When an In atom (neighbours O at 2.06, 2.10 and 2.16 Å; nearest metal In at 3.28 Å; 2.38 Å from the defect) with the most spin in its sphere at an O vacancy (charge +1; the missing O was bonded to 3 In and 1 Ga; nearest metals Ga at 2.2 Å, In at 2.3 Å, In at 2.4 Å, In at 2.8 Å and In at 3.0 Å) in amorphous InGaZnO4 with a low mass density of 5.53 g cm⁻³ is calculated with HSE06 on r2SCAN geometries (remark: not checked against measurements; a learned potential made the glass; this method's Ga and In couplings were 30 to 70% too small in two measured radicals; the isotropic part lacks core polarization; this form is never the stable one in HSE06), the A_iso(¹¹⁵In) is 5503 MHz, the smallest-magnitude eigenvalue of the In-115 hyperfine matrix is 5392 MHz, the intermediate-magnitude principal value of the ¹¹⁵In hyperfine tensor is 5399 MHz and the principal ¹¹⁵In hyperfine coupling constant of greatest magnitude is 5719 MHz.